{"compound": "cubic YbF2 (ytterbium difluoride)", "space_group": "Fm-3m", "system": "temperature: 300", "method": "DFT-HSE06", "κ_L along c at room temperature (HSE06, phonon BTE) [W/(m·K)]": 4.35}